{"compound": "monoclinic KAs2", "space_group": "C2/m", "method": "TM", "hole mass (harmonic mean over directions) [m_e]": 0.528}
{"compound": "orthorhombic SrCa5HfO8", "space_group": "Immm", "method": "GGA-PBEsol", "hole mass (harmonic mean over directions) [m_e]": 1.173, "shear modulus (Hill average) [GPa]": 69.35, "Young's modulus (Hill average) [GPa]": 170.6, "highest zone-centre vibration of the computed cell [cm⁻¹]": 603.8, "energy of mixing from Sr6HfO8 and Ca6HfO8 in the Fm-3m structure [meV/atom]": 13.82, "Poisson's ratio (Hill average)": 0.230}
{"compound": "CaPS3", "space_group": "R-3", "method": "LDA", "remark": "doubtful", "hole mass (harmonic mean over directions) [m_e]": 1.507}
{"compound": "orthorhombic Lu2ZrO5", "space_group": "Cmcm", "method": "r²SCAN+D3(BJ)", "hole mass (harmonic mean over directions) [m_e]": 1.688}
{"compound": "monoclinic Be8Se5O3", "space_group": "Cm", "method": "TASK", "hole mass (harmonic mean over directions) [m_e]": 0.555, "median energy of the optical transitions [eV]": 8.828}
{"compound": "orthorhombic Ag2InAsSe4", "space_group": "Aem2", "method": "GGA-PBEsol", "remark": "doubtful", "hole mass (harmonic mean over directions) [m_e]": 1.270}
{"compound": "orthorhombic Rb2TiSb2", "space_group": "Ibam", "method": "GGA-PBEsol", "remark": "doubtful: the gap is so narrow that the bands may be inverted", "hole mass (harmonic mean over directions) [m_e]": 0.438}
{"compound": "tetragonal CsRbH2Br4", "space_group": "I422", "method": "SCAN+rVV10", "remark": "doubtful", "hole mass (harmonic mean over directions) [m_e]": 1.118}
{"compound": "trigonal SnPbGeBr6", "space_group": "P312", "method": "GLLB-SC", "hole mass (harmonic mean over directions) [m_e]": 1.005}
{"compound": "orthorhombic Sc2AsPO8", "space_group": "Amm2", "method": "revTPSS", "remark": "doubtful", "hole mass (harmonic mean over directions) [m_e]": 3.786}
{"compound": "Mg2AgGaSe4", "space_group": "I-42m", "method": "GGA-PBEsol", "hole mass (harmonic mean over directions) [m_e]": 0.409, "shear modulus (Hill average) [GPa]": 16.19, "Young's modulus (Hill average) [GPa]": 44.07, "elastic constant C11 [GPa]": 67.49, "elastic constant C12 [GPa]": 48.04, "elastic constant C13 [GPa]": 45.88}
{"compound": "triclinic KInP", "space_group": "P-1", "method": "BEEF-vdW", "hole mass (harmonic mean over directions) [m_e]": 0.961}
{"compound": "monoclinic Cs3KAu2P2", "space_group": "Pm", "method": "GGA-PBEsol", "hole mass (harmonic mean over directions) [m_e]": 1.382}
{"compound": "monoclinic Ca4Zn2Cd2As3P", "space_group": "Pm", "method": "GGA-PBEsol", "hole mass (harmonic mean over directions) [m_e]": 0.592, "energy of mixing from Ca2ZnCdP2 and Ca2ZnCdAs2 in the P2/m structure [meV/atom]": 4.191}
{"compound": "orthorhombic CaAg2GeF8", "space_group": "Cmmm", "method": "r²SCAN+SOC", "remark": "doubtful", "hole mass (harmonic mean over directions) [m_e]": 6.945}
{"compound": "monoclinic BaSrInGaO5", "space_group": "Cm", "method": "GGA-PBEsol", "remark": "doubtful", "hole mass (harmonic mean over directions) [m_e]": 0.712}
{"compound": "triclinic Mg3ZnBi2Sb2N8", "space_group": "P1", "method": "GGA-PBEsol", "remark": "doubtful", "hole mass (harmonic mean over directions) [m_e]": 0.945}
{"compound": "monoclinic CuTeSeCl", "space_group": "P21/c", "system": "ultrathin sheet, 3L", "method": "LDA", "hole mass (harmonic mean over directions) [m_e]": 1.732}
{"compound": "orthorhombic InSbTe3", "space_group": "Pnma", "system": "ultrathin sheet, 2L", "method": "BEEF-vdW", "hole mass (harmonic mean over directions) [m_e]": 0.365}
{"compound": "tetragonal Cs2MgI4", "space_group": "I4/mmm", "method": "r²SCAN", "remark": "doubtful: two programs disagree under PBEsol", "hole mass (harmonic mean over directions) [m_e]": 0.931}
{"compound": "monoclinic ordered GaSe0.25S0.75", "space_group": "C2/m", "system": "ultrathin sheet, thickness 1 layer", "method": "rVV10", "remark": "doubtful", "hole mass (harmonic mean over directions) [m_e]": 3.070}
{"compound": "Zn2Cd4S5Se", "space_group": "P1", "method": "AM05", "hole mass (harmonic mean over directions) [m_e]": 0.311, "energy of mixing from Zn6S5Se and Cd6S5Se in the C222 structure [meV/atom]": 6.808}
{"compound": "monoclinic CaH2PbO2Br2", "space_group": "Cm", "method": "r²SCAN", "hole mass (harmonic mean over directions) [m_e]": 1.705}
{"compound": "triclinic FrCs3H4O4", "space_group": "P1", "method": "r²SCAN", "remark": "doubtful", "hole mass (harmonic mean over directions) [m_e]": 2.471}
{"compound": "Mg2Hg4MnZnTe8", "space_group": "I-42m", "method": "HISS", "hole mass (harmonic mean over directions) [m_e]": 0.219, "largest spin moment on one atom [μB]": 4.689}
{"compound": "In2Te5(II)", "system": "ultrathin sheet, 2L", "method": "rVV10", "hole mass (harmonic mean over directions) [m_e]": 0.929}
{"compound": "Tl2NiBr4", "space_group": "P4/mmm", "method": "HSE06", "hole mass (harmonic mean over directions) [m_e]": 0.795}
{"compound": "triclinic TlHgInBr3Cl3", "space_group": "P1", "method": "LDA", "hole mass (harmonic mean over directions) [m_e]": 1.069}
{"compound": "AlGeTe3", "space_group": "P-31m", "system": "sheet, 1 layer", "method": "r²SCAN", "hole mass (harmonic mean over directions) [m_e]": 0.230}
{"compound": "tetragonal PdTl2Br4Cl2", "space_group": "I4/mmm", "method": "r²SCAN", "remark": "doubtful", "hole mass (harmonic mean over directions) [m_e]": 1.050}
{"compound": "rhombohedral CaMgSbI", "space_group": "R-3m", "system": "ultrathin sheet, 2L", "method": "PBEsol+D3", "hole mass (harmonic mean over directions) [m_e]": 0.301}
{"compound": "monoclinic ScSbS3", "space_group": "P21/m", "system": "ultrathin sheet, 2L", "method": "r²SCAN+rVV10", "hole mass (harmonic mean over directions) [m_e]": 0.678}